Computed values

Within r2SCAN, Ag2AuAl (P4/nmm) is found to have a real dielectric function ε1(633 nm) of -15 and an ε2 at 633 nm of 17. LiAg3F4 (Pmn21) was studied in r2SCAN shifted to the HSE06 gap, where its theoretical blueshift of the absorption onset from the bandgap equals 0.35 eV, its direct optical absorption onset E_onset at 10 μm⁻¹ equals 3.89 eV, its direct absorption coefficient at 589 nm equals 0.00 per μm and its ideal solar cell efficiency for a 0.5 μm thick absorber with direct absorption only equals 9.4 %. Within r2SCAN+rVV10, RbAgH2Br4 (I222) is found to have an a-axis electron effective mass of 0.32 mₑ, a me* along b of 0.42 mₑ and an effective electron mass in the c direction of 0.43 mₑ. C6H9FO4 (P212121) was studied in r2SCAN+rVV10, where its enthalpy of formation equals -0.6 eV atom⁻¹.